Simulation summary

α-cristobalite SiO2(101) with 2.4 OSiMe3 and 2.4 OH per nm², C atom (in a molecule with no bond to the surface; bonded to 3 H and N; one of 4 alike) of intact adsorbed Mo(NtBu)2(NMe2)2, coverage 0.61 per nm² by r2SCAN+rVV10 (remark: one of several forms of this termination) -> min. C-H bond distance 1.09 Å, max. C-H bond distance 1.10 Å, C–N bond length 1.45 Å, height above the topmost non-hydrogen atom of the adsorbate-free surface 0.5 Å